Relaxed structures from a DFT study of the ligand transfer F* + Zn(CH3)2 → CH3* + ZnF(CH3), which hands CH3 to a top Al atom (originally bonded to 2 O and 2 F) on fluorinated α-Al2O3(0001), with 10.2 F per nm²

They can include metastable forms and reference structures, such as a clean host or a free molecule. Learned potentials proposed many of the starting structures, and made any amorphous part.

A slab (Al56C2F28H6O70Zn), relaxed in r2SCAN+rVV10 with the first 42 atoms held:
163
Lattice="12.5758 0 0 -6.2879 10.891 0 0 0 27.5" pbc="T T F"
F 8.126 1.446 6.001
F 3.639 3.002 6.001
F -0.848 4.56 6
F 7.23 6.113 6.001
F 2.74 7.672 6
F -1.755 9.225 6
F 6.331 10.783 6
Al 0.031 0.167 7.603
Al 8.114 1.724 7.604
Al 3.624 3.28 7.603
Al -0.867 4.836 7.604
Al 7.217 6.391 7.604
Al 2.726 7.947 7.604
Al -1.766 9.503 7.603
F 8.436 0.029 8.319
F 3.944 1.584 8.319
F -0.547 3.14 8.318
F 7.538 4.697 8.318
F 3.046 6.253 8.318
F -1.445 7.808 8.318
F 6.639 9.364 8.318
O 11.106 0.622 8.385
O 1.325 1.072 8.357
O 6.614 2.178 8.385
O 9.409 2.628 8.357
O 2.123 3.734 8.385
O 4.918 4.184 8.357
O -2.368 5.29 8.385
O 0.427 5.74 8.357
O 5.716 6.846 8.385
O -4.065 7.295 8.357
O 1.225 8.402 8.385
O 4.02 8.852 8.357
O -3.267 9.957 8.384
O -0.472 10.407 8.357
Al 5.508 1.033 9.221
Al 1.017 2.589 9.221
Al 9.102 4.145 9.221
Al 4.61 5.701 9.221
Al 0.118 7.257 9.221
Al -4.372 8.813 9.221
Al 3.712 10.369 9.221
Al 2.662 0.471 9.541
Al 10.747 2.026 9.543
Al 6.256 3.582 9.541
Al 1.764 5.137 9.544
Al -2.727 6.693 9.543
Al 5.357 8.249 9.543
Al 0.867 9.805 9.543
O 4.289 0.11 10.463
O 6.814 0.526 10.486
O 9.61 0.9 10.467
O -0.204 1.668 10.468
O 2.321 2.082 10.488
O 5.12 2.456 10.466
O 7.882 3.223 10.467
O 10.406 3.638 10.49
O 0.626 4.012 10.469
O 3.391 4.779 10.469
O 5.915 5.193 10.487
O 8.713 5.567 10.468
O -1.1 6.331 10.47
O 1.423 6.748 10.489
O 4.22 7.123 10.468
O 6.983 7.889 10.467
O -3.068 8.305 10.485
O -0.27 8.678 10.465
O 2.492 9.445 10.468
O 5.016 9.861 10.488
O -4.763 10.235 10.465
Al 0.014 0.012 11.295
Al 8.099 1.567 11.295
Al 3.608 3.121 11.293
Al -0.884 4.676 11.302
Al 7.201 6.233 11.294
Al 2.708 7.79 11.298
Al -1.781 9.345 11.291
Al 5.378 1.03 11.817
Al 0.884 2.588 11.823
Al 8.97 4.142 11.822
Al 4.476 5.698 11.821
Al -0.014 7.252 11.821
Al -4.507 8.81 11.819
Al 3.578 10.366 11.821
O 11.151 0.515 12.629
O 1.099 0.929 12.644
O 3.868 1.696 12.643
O 6.662 2.071 12.626
O 2.172 3.63 12.626
O 4.696 4.043 12.649
O -2.319 5.182 12.634
O 5.763 6.739 12.628
O 8.288 7.154 12.647
O -1.528 7.918 12.644
O 1.273 8.29 12.629
O 6.558 9.475 12.649
O -3.221 9.851 12.623
O -0.696 10.266 12.641
O 8.354 0.138 12.651
O 9.187 2.486 12.65
O -0.626 3.253 12.658
O 7.458 4.807 12.652
O 0.206 5.596 12.66
O 2.966 6.362 12.658
O 3.796 8.709 12.65
Al 2.73 0.572 13.57
Al 10.811 2.127 13.583
Al 6.32 3.681 13.58
Al 1.832 5.235 13.586
Al -2.661 6.796 13.576
Al 5.423 8.351 13.578
Al 0.926 9.903 13.581
Al 12.457 0.008 13.89
Al 7.966 1.561 13.889
Al 3.479 3.117 13.885
Al -1.012 4.673 13.903
Al 7.069 6.232 13.888
Al 2.576 7.784 13.894
Al -1.915 9.343 13.882
O 6.856 0.423 14.731
O 2.372 1.975 14.711
O 10.442 3.536 14.739
O 5.962 5.091 14.734
O -3.021 8.202 14.731
O 5.06 9.757 14.733
F 9.532 1.014 14.804
O -0.426 1.524 14.762
F 5.043 2.569 14.805
O 7.658 3.076 14.761
F 0.556 4.1 14.827
O 3.173 4.631 14.764
F 8.637 5.685 14.8
O -1.317 6.2 14.763
O 1.469 6.641 14.75
F 4.143 7.237 14.804
O 6.763 7.747 14.759
F -0.341 8.8 14.764
O 2.271 9.302 14.762
F -4.84 10.351 14.8
O -2.22 10.857 14.753
Al 5.356 0.869 15.517
Al 0.883 2.398 15.531
Al 8.941 3.991 15.518
Al 4.462 5.543 15.516
Al -0.031 7.109 15.524
Al -4.522 8.658 15.512
Al 3.562 10.209 15.518
H -0.946 4.691 16.864
F 5.343 1.119 17.125
F 8.859 4.291 17.119
F 4.438 5.819 17.12
F -0.068 7.593 17.086
F -4.548 8.923 17.117
F 3.541 10.486 17.121
F 1.01 2.423 17.151
C -0.712 4.768 17.932
H 0.358 4.964 18.039
H -0.906 3.78 18.354
Zn -1.79 6.142 18.739
H -2.602 8.484 19.198
H -3.925 7.334 19.385
C -2.86 7.489 19.567
H -2.702 7.483 20.648

A slab (Al56C2F28H6O70Zn), relaxed in r2SCAN+rVV10 with the first 42 atoms held:
163
Lattice="12.5758 0 0 -6.2879 10.891 0 0 0 27.5" pbc="T T F"
F 8.126 1.446 6.001
F 3.639 3.002 6.001
F -0.848 4.56 6
F 7.23 6.113 6.001
F 2.74 7.672 6
F -1.755 9.225 6
F 6.331 10.783 6
Al 0.031 0.167 7.603
Al 8.114 1.724 7.604
Al 3.624 3.28 7.603
Al -0.867 4.836 7.604
Al 7.217 6.391 7.604
Al 2.726 7.947 7.604
Al -1.766 9.503 7.603
F 8.436 0.029 8.319
F 3.944 1.584 8.319
F -0.547 3.14 8.318
F 7.538 4.697 8.318
F 3.046 6.253 8.318
F -1.445 7.808 8.318
F 6.639 9.364 8.318
O 11.106 0.622 8.385
O 1.325 1.072 8.357
O 6.614 2.178 8.385
O 9.409 2.628 8.357
O 2.123 3.734 8.385
O 4.918 4.184 8.357
O -2.368 5.29 8.385
O 0.427 5.74 8.357
O 5.716 6.846 8.385
O -4.065 7.295 8.357
O 1.225 8.402 8.385
O 4.02 8.852 8.357
O -3.267 9.957 8.384
O -0.472 10.407 8.357
Al 5.508 1.033 9.221
Al 1.017 2.589 9.221
Al 9.102 4.145 9.221
Al 4.61 5.701 9.221
Al 0.118 7.257 9.221
Al -4.372 8.813 9.221
Al 3.712 10.369 9.221
Al 2.664 0.472 9.544
Al 10.744 2.024 9.545
Al 6.255 3.581 9.544
Al 1.765 5.137 9.539
Al -2.729 6.692 9.543
Al 5.36 8.25 9.54
Al 0.866 9.807 9.542
O 4.29 0.105 10.469
O 6.814 0.521 10.49
O 9.607 0.898 10.473
O -0.202 1.663 10.47
O 2.321 2.084 10.486
O 5.119 2.453 10.464
O 7.882 3.222 10.469
O 10.406 3.634 10.486
O 0.627 4.011 10.466
O 3.385 4.786 10.454
O 5.919 5.2 10.479
O 8.712 5.567 10.47
O -1.101 6.332 10.468
O 1.421 6.751 10.488
O 4.222 7.129 10.465
O 6.986 7.891 10.469
O -3.066 8.306 10.491
O -0.27 8.678 10.468
O 2.492 9.445 10.47
O 5.018 9.861 10.489
O -4.76 10.235 10.471
Al 0.017 0.01 11.297
Al 8.092 1.568 11.31
Al 3.612 3.131 11.296
Al -0.885 4.671 11.288
Al 7.2 6.231 11.296
Al 2.71 7.791 11.288
Al -1.778 9.345 11.292
Al 5.375 1.033 11.832
Al 0.893 2.579 11.822
Al 8.954 4.135 11.827
Al 4.481 5.706 11.81
Al -0.011 7.25 11.814
Al -4.504 8.813 11.82
Al 3.577 10.369 11.82
O 11.153 0.51 12.634
O 3.857 1.689 12.634
O 6.675 2.06 12.62
O -0.625 3.244 12.65
O 2.171 3.622 12.628
O 4.686 4.069 12.605
O -2.323 5.175 12.626
O 2.966 6.369 12.639
O 5.765 6.749 12.626
O 1.269 8.293 12.632
O -3.218 9.85 12.643
O 8.358 0.135 12.669
O 1.107 0.925 12.658
O 9.187 2.481 12.655
O 7.446 4.804 12.66
O 0.204 5.594 12.652
O 8.291 7.155 12.651
O -1.521 7.912 12.653
O 3.797 8.715 12.654
O 6.561 9.474 12.658
O -0.694 10.258 12.661
Al 2.759 0.579 13.601
Al 10.805 2.119 13.574
Al 6.281 3.668 13.614
Al 1.845 5.224 13.559
Al -2.664 6.784 13.565
Al 5.424 8.349 13.582
Al 0.934 9.908 13.578
Al 12.467 0.009 13.888
Al 7.928 1.559 13.917
Al 3.509 3.114 13.896
Al -1.014 4.654 13.876
Al 7.067 6.229 13.886
Al 2.587 7.78 13.875
Al -1.914 9.342 13.884
F 5.081 2.688 14.625
O 2.377 1.978 14.736
O 10.458 3.524 14.734
O 5.965 5.119 14.747
O 1.486 6.631 14.725
O -3.004 8.185 14.736
O 5.065 9.759 14.745
O 6.853 0.396 14.779
F 9.527 1.005 14.823
O -0.425 1.519 14.765
O 7.672 3.085 14.77
F 0.547 4.121 14.813
O 3.164 4.639 14.751
F 8.641 5.685 14.803
O -1.332 6.162 14.763
F 4.147 7.239 14.795
O 6.772 7.752 14.768
F -0.346 8.737 14.817
O 2.262 9.28 14.772
F -4.842 10.344 14.827
O -2.202 10.832 14.809
Al 0.875 2.427 15.504
Al 8.958 3.992 15.505
Al 4.456 5.528 15.517
Al -0.022 7.051 15.457
Al -4.505 8.655 15.499
Al 3.554 10.207 15.497
Al 5.411 0.574 15.831
F 5.173 1.85 16.869
H 0.406 9.894 16.947
F 0.838 2.662 17.119
F 8.981 4.277 17.113
F 4.383 5.858 17.115
F -0.011 7.219 17.107
F -4.406 8.908 17.114
H -1.444 9.519 17.104
F 3.431 10.41 17.118
C -0.558 10.065 17.427
H 5.605 0.032 18.079
Zn -0.105 8.719 18.849
H 1.127 7.015 20.172
C 0.318 7.708 20.405
H -0.552 7.131 20.722
H 0.629 8.351 21.228

A slab (Al56C2F28H6O70Zn), relaxed in r2SCAN+rVV10 with the first 42 atoms held:
163
Lattice="12.5758 0 0 -6.2879 10.891 0 0 0 27.5" pbc="T T F"
F 8.126 1.446 6.001
F 3.639 3.002 6.001
F -0.848 4.56 6
F 7.23 6.113 6.001
F 2.74 7.672 6
F -1.755 9.225 6
F 6.331 10.783 6
Al 0.031 0.167 7.603
Al 8.114 1.724 7.604
Al 3.624 3.28 7.603
Al -0.867 4.836 7.604
Al 7.217 6.391 7.604
Al 2.726 7.947 7.604
Al -1.766 9.503 7.603
F 8.436 0.029 8.319
F 3.944 1.584 8.319
F -0.547 3.14 8.318
F 7.538 4.697 8.318
F 3.046 6.253 8.318
F -1.445 7.808 8.318
F 6.639 9.364 8.318
O 11.106 0.622 8.385
O 1.325 1.072 8.357
O 6.614 2.178 8.385
O 9.409 2.628 8.357
O 2.123 3.734 8.385
O 4.918 4.184 8.357
O -2.368 5.29 8.385
O 0.427 5.74 8.357
O 5.716 6.846 8.385
O -4.065 7.295 8.357
O 1.225 8.402 8.385
O 4.02 8.852 8.357
O -3.267 9.957 8.384
O -0.472 10.407 8.357
Al 5.508 1.033 9.221
Al 1.017 2.589 9.221
Al 9.102 4.145 9.221
Al 4.61 5.701 9.221
Al 0.118 7.257 9.221
Al -4.372 8.813 9.221
Al 3.712 10.369 9.221
Al 2.663 0.47 9.542
Al 10.746 2.025 9.543
Al 6.255 3.581 9.543
Al 1.764 5.138 9.543
Al -2.727 6.693 9.542
Al 5.357 8.249 9.543
Al 0.866 9.805 9.544
O 4.29 0.109 10.469
O 6.813 0.525 10.488
O 9.609 0.899 10.467
O -0.202 1.666 10.466
O 2.322 2.082 10.487
O 5.118 2.455 10.466
O 7.882 3.222 10.467
O 10.406 3.637 10.486
O 0.627 4.012 10.466
O 3.389 4.779 10.467
O 5.915 5.193 10.486
O 8.711 5.567 10.466
O -1.101 6.334 10.467
O 1.423 6.751 10.49
O 4.219 7.123 10.467
O 6.984 7.889 10.466
O -3.067 8.305 10.488
O -0.27 8.68 10.469
O 2.491 9.445 10.47
O 5.016 9.861 10.487
O -4.761 10.235 10.465
Al 0.016 0.009 11.293
Al 8.098 1.566 11.297
Al 3.608 3.122 11.294
Al -0.884 4.678 11.293
Al 7.2 6.233 11.294
Al 2.71 7.79 11.3
Al -1.781 9.345 11.298
Al 5.376 1.029 11.822
Al 0.884 2.586 11.82
Al 8.967 4.141 11.819
Al 4.474 5.698 11.821
Al -0.012 7.255 11.823
Al -4.503 8.809 11.819
Al 3.578 10.366 11.822
O 11.154 0.517 12.625
O 1.103 0.929 12.647
O 3.863 1.693 12.649
O 6.663 2.071 12.626
O 9.186 2.485 12.649
O -0.628 3.251 12.649
O 2.168 3.627 12.628
O 4.692 4.043 12.644
O 7.455 4.806 12.65
O -2.322 5.181 12.623
O 0.204 5.598 12.649
O 5.762 6.738 12.626
O 8.288 7.153 12.647
O 1.271 8.297 12.64
O 3.795 8.708 12.647
O 6.562 9.475 12.644
O -3.217 9.849 12.631
O 8.355 0.14 12.656
O 2.964 6.364 12.656
O -1.524 7.919 12.653
O -0.693 10.264 12.655
Al 2.729 0.569 13.581
Al 10.812 2.124 13.58
Al 6.316 3.68 13.58
Al 1.827 5.239 13.584
Al -2.664 6.792 13.576
Al 5.424 8.351 13.571
Al 0.934 9.909 13.588
Al 12.461 0.007 13.885
Al 7.968 1.565 13.892
Al 3.473 3.119 13.886
Al -1.017 4.67 13.885
Al 7.066 6.228 13.887
Al 2.579 7.789 13.9
Al -1.912 9.339 13.894
O 6.849 0.431 14.737
O 2.369 1.976 14.733
O 10.451 3.532 14.732
O 5.958 5.089 14.732
O 1.466 6.648 14.745
O -3.023 8.198 14.736
O 5.065 9.753 14.714
F 9.53 1.015 14.806
O -0.421 1.522 14.758
F 5.049 2.578 14.774
O 7.662 3.081 14.762
F 0.55 4.126 14.799
O 3.167 4.633 14.761
F 8.634 5.682 14.798
O -1.328 6.185 14.751
F 4.14 7.232 14.811
O 6.761 7.744 14.756
F -0.349 8.781 14.82
O 2.284 9.311 14.772
F -4.837 10.348 14.799
O -2.217 10.853 14.769
Al 5.351 0.886 15.525
Al 0.869 2.429 15.517
Al 8.953 3.989 15.515
Al 4.459 5.535 15.52
Al -0.043 7.082 15.522
Al -4.526 8.651 15.511
Al 3.584 10.215 15.529
H 0.766 9.913 16.89
F 5.208 1.299 17.098
F 0.855 2.714 17.118
F 8.935 4.274 17.117
F 4.443 5.79 17.128
F -0.132 7.249 17.142
F -4.55 8.922 17.116
F 3.764 10.534 17.114
C 0.859 10.017 17.976
H 7.533 0.127 18.179
H 1.614 9.292 18.292
Zn -0.801 9.691 18.887
H -3.294 9.41 19.203
C -2.417 9.365 19.85
H -2.396 8.377 20.315
H -2.545 10.107 20.642

A slab (Al56C2F28H6O70Zn), relaxed in r2SCAN+rVV10 with the first 42 atoms held:
163
Lattice="12.5758 0 0 -6.2879 10.891 0 0 0 27.5" pbc="T T F"
F 8.126 1.446 6.001
F 3.639 3.002 6.001
F -0.848 4.56 6
F 7.23 6.113 6.001
F 2.74 7.672 6
F -1.755 9.225 6
F 6.331 10.783 6
Al 0.031 0.167 7.603
Al 8.114 1.724 7.604
Al 3.624 3.28 7.603
Al -0.867 4.836 7.604
Al 7.217 6.391 7.604
Al 2.726 7.947 7.604
Al -1.766 9.503 7.603
F 8.436 0.029 8.319
F 3.944 1.584 8.319
F -0.547 3.14 8.318
F 7.538 4.697 8.318
F 3.046 6.253 8.318
F -1.445 7.808 8.318
F 6.639 9.364 8.318
O 11.106 0.622 8.385
O 1.325 1.072 8.357
O 6.614 2.178 8.385
O 9.409 2.628 8.357
O 2.123 3.734 8.385
O 4.918 4.184 8.357
O -2.368 5.29 8.385
O 0.427 5.74 8.357
O 5.716 6.846 8.385
O -4.065 7.295 8.357
O 1.225 8.402 8.385
O 4.02 8.852 8.357
O -3.267 9.957 8.384
O -0.472 10.407 8.357
Al 5.508 1.033 9.221
Al 1.017 2.589 9.221
Al 9.102 4.145 9.221
Al 4.61 5.701 9.221
Al 0.118 7.257 9.221
Al -4.372 8.813 9.221
Al 3.712 10.369 9.221
Al 2.665 0.473 9.54
Al 10.748 2.028 9.543
Al 6.252 3.58 9.547
Al 1.764 5.137 9.546
Al -2.726 6.692 9.54
Al 5.356 8.247 9.543
Al 0.867 9.806 9.542
O 4.289 0.11 10.468
O 6.815 0.525 10.487
O 9.61 0.9 10.468
O -0.202 1.665 10.464
O 2.323 2.079 10.488
O 5.115 2.454 10.472
O 7.883 3.221 10.469
O 10.405 3.641 10.487
O 0.629 4.011 10.466
O 3.39 4.778 10.47
O 5.915 5.19 10.486
O 8.712 5.568 10.469
O -1.105 6.34 10.459
O 1.426 6.755 10.483
O 4.22 7.123 10.472
O 6.985 7.885 10.468
O -3.069 8.305 10.489
O -0.27 8.682 10.467
O 2.494 9.445 10.47
O 5.017 9.861 10.486
O -4.759 10.233 10.462
Al 0.021 0.012 11.278
Al 8.099 1.567 11.296
Al 3.601 3.123 11.314
Al -0.88 4.686 11.3
Al 7.198 6.226 11.29
Al 2.708 7.785 11.299
Al -1.781 9.347 11.291
Al 5.372 1.033 11.823
Al 0.886 2.591 11.83
Al 8.976 4.138 11.824
Al 4.462 5.69 11.829
Al -0.01 7.26 11.815
Al -4.499 8.805 11.811
Al 3.579 10.367 11.815
O 11.149 0.517 12.629
O 1.103 0.925 12.646
O 6.663 2.067 12.627
O -0.632 3.253 12.633
O 2.18 3.616 12.631
O -2.321 5.18 12.636
O 0.197 5.623 12.62
O 5.763 6.73 12.627
O 1.275 8.303 12.634
O 6.561 9.467 12.635
O -3.216 9.843 12.627
O -0.692 10.266 12.646
O 8.362 0.137 12.657
O 3.862 1.692 12.663
O 9.19 2.482 12.658
O 4.694 4.04 12.653
O 7.458 4.8 12.655
O 2.955 6.358 12.667
O 8.292 7.152 12.659
O -1.525 7.923 12.65
O 3.8 8.711 12.652
Al 2.738 0.568 13.583
Al 10.837 2.141 13.585
Al 6.304 3.669 13.582
Al 1.791 5.218 13.627
Al -2.647 6.784 13.57
Al 5.426 8.341 13.553
Al 0.933 9.908 13.583
Al 12.459 0.016 13.855
Al 7.964 1.56 13.888
Al 3.442 3.107 13.925
Al -0.981 4.672 13.903
Al 7.073 6.21 13.879
Al 2.578 7.783 13.891
Al -1.899 9.344 13.881
O 6.86 0.417 14.736
O 10.459 3.535 14.736
F 0.581 4.237 14.669
O 5.969 5.084 14.74
O 5.1 9.744 14.725
F -4.819 10.309 14.738
F 9.526 1.006 14.836
O -0.424 1.506 14.773
O 2.362 1.943 14.78
F 5.041 2.572 14.797
O 7.657 3.071 14.765
O 3.181 4.637 14.778
F 8.631 5.676 14.825
O -1.329 6.197 14.763
O 1.477 6.673 14.757
F 4.153 7.242 14.809
O 6.758 7.725 14.76
O -3.006 8.197 14.75
F -0.339 8.794 14.797
O 2.291 9.306 14.778
O -2.215 10.843 14.766
Al -4.526 8.655 15.435
Al 8.957 3.978 15.5
Al 4.468 5.547 15.505
Al -0.034 7.092 15.517
Al 3.599 10.217 15.479
Al 5.362 0.857 15.572
Al 0.907 2.097 15.793
F 0.999 0.699 16.895
F 0.759 3.255 16.959
F 8.911 4.176 17.123
F 4.508 5.837 17.116
F -0.102 7.439 17.115
F -4.701 8.991 17.067
F 3.811 10.454 17.097
C 5.329 1.13 17.471
H 4.383 1.571 17.799
H 6.128 1.797 17.803
H 5.45 0.189 18.016
Zn 6.557 10.368 18.135
H 5.213 8.689 19.327
C 5.688 9.617 19.643
H 4.929 10.304 20.011
H 6.413 9.405 20.428

A slab (Al56C2F28H6O70Zn), relaxed in r2SCAN+rVV10 with the first 42 atoms held:
163
Lattice="12.5758 0 0 -6.2879 10.891 0 0 0 27.5" pbc="T T F"
F 8.126 1.446 6.001
F 3.639 3.002 6.001
F -0.848 4.56 6
F 7.23 6.113 6.001
F 2.74 7.672 6
F -1.755 9.225 6
F 6.331 10.783 6
Al 0.031 0.167 7.603
Al 8.114 1.724 7.604
Al 3.624 3.28 7.603
Al -0.867 4.836 7.604
Al 7.217 6.391 7.604
Al 2.726 7.947 7.604
Al -1.766 9.503 7.603
F 8.436 0.029 8.319
F 3.944 1.584 8.319
F -0.547 3.14 8.318
F 7.538 4.697 8.318
F 3.046 6.253 8.318
F -1.445 7.808 8.318
F 6.639 9.364 8.318
O 11.106 0.622 8.385
O 1.325 1.072 8.357
O 6.614 2.178 8.385
O 9.409 2.628 8.357
O 2.123 3.734 8.385
O 4.918 4.184 8.357
O -2.368 5.29 8.385
O 0.427 5.74 8.357
O 5.716 6.846 8.385
O -4.065 7.295 8.357
O 1.225 8.402 8.385
O 4.02 8.852 8.357
O -3.267 9.957 8.384
O -0.472 10.407 8.357
Al 5.508 1.033 9.221
Al 1.017 2.589 9.221
Al 9.102 4.145 9.221
Al 4.61 5.701 9.221
Al 0.118 7.257 9.221
Al -4.372 8.813 9.221
Al 3.712 10.369 9.221
Al 2.662 0.47 9.543
Al 10.746 2.025 9.543
Al 6.256 3.581 9.542
Al 1.763 5.137 9.543
Al -2.727 6.693 9.542
Al 5.358 8.25 9.541
Al 0.867 9.807 9.542
O 4.288 0.11 10.467
O 6.812 0.527 10.485
O 9.611 0.9 10.464
O -0.201 1.668 10.468
O 2.321 2.082 10.487
O 5.119 2.457 10.466
O 7.881 3.225 10.463
O 10.408 3.64 10.486
O 0.626 4.012 10.471
O 3.39 4.778 10.467
O 5.915 5.194 10.488
O 8.713 5.569 10.469
O -1.101 6.332 10.471
O 1.423 6.749 10.488
O 4.222 7.123 10.467
O 6.985 7.889 10.469
O -3.067 8.305 10.489
O -0.271 8.678 10.467
O 2.494 9.443 10.466
O 5.018 9.858 10.487
O -4.763 10.235 10.468
Al 0.012 0.012 11.297
Al 8.099 1.569 11.297
Al 3.607 3.12 11.292
Al -0.885 4.674 11.299
Al 7.201 6.233 11.295
Al 2.711 7.791 11.291
Al -1.781 9.347 11.293
Al 5.381 1.032 11.822
Al 0.877 2.585 11.826
Al 8.968 4.142 11.819
Al 4.479 5.698 11.817
Al -0.014 7.253 11.819
Al -4.505 8.81 11.819
Al 3.58 10.369 11.824
O 8.351 0.139 12.631
O 11.164 0.512 12.619
O 3.866 1.698 12.646
O 6.666 2.069 12.627
O 9.184 2.497 12.637
O 2.168 3.626 12.632
O 4.694 4.045 12.648
O -2.322 5.184 12.635
O 2.965 6.364 12.645
O 5.766 6.738 12.627
O 1.27 8.295 12.629
O -3.219 9.848 12.629
O -0.695 10.262 12.646
O 1.106 0.93 12.653
O -0.634 3.245 12.665
O 7.458 4.806 12.655
O 0.203 5.596 12.655
O 8.291 7.154 12.655
O -1.523 7.918 12.656
O 3.798 8.711 12.653
O 6.563 9.472 12.657
Al 2.736 0.573 13.576
Al 10.784 2.105 13.608
Al 6.321 3.67 13.582
Al 1.834 5.238 13.571
Al -2.659 6.794 13.58
Al 5.425 8.351 13.579
Al 0.94 9.919 13.573
Al 12.451 0.011 13.889
Al 7.986 1.552 13.897
Al 3.485 3.118 13.886
Al -1.017 4.667 13.891
Al 7.07 6.224 13.886
Al 2.575 7.791 13.881
Al -1.91 9.348 13.887
O 6.858 0.42 14.727
F 9.562 1.038 14.707
O 2.378 1.979 14.737
O 5.965 5.086 14.737
O 1.477 6.643 14.733
O -3.018 8.202 14.743
O 5.075 9.761 14.747
O -0.415 1.522 14.77
F 5.046 2.58 14.791
O 7.659 3.073 14.765
O 10.454 3.54 14.75
F 0.549 4.125 14.825
O 3.167 4.633 14.762
F 8.634 5.678 14.819
O -1.318 6.187 14.772
F 4.153 7.218 14.774
O 6.762 7.737 14.766
F -0.353 8.791 14.813
O 2.264 9.307 14.762
F -4.838 10.349 14.81
O -2.217 10.86 14.758
Al 0.875 2.432 15.503
Al 8.947 3.978 15.513
Al 4.461 5.543 15.502
Al -0.023 7.106 15.499
Al -4.526 8.66 15.498
Al 5.368 0.861 15.568
Al 3.597 10.01 15.667
F 3.793 8.722 16.903
F 9.711 0.173 17.024
F 0.879 2.643 17.125
F 8.905 4.213 17.13
F 4.451 5.752 17.123
F 0.005 7.402 17.11
F -4.581 8.93 17.112
C 5.36 1.133 17.467
H 4.414 1.558 17.813
H 6.158 1.813 17.78
H 5.501 0.194 18.009
Zn 3.653 9.657 18.566
C 3.635 9.874 20.449
H 2.828 10.551 20.726
H 4.585 10.303 20.767
H 3.49 8.913 20.938
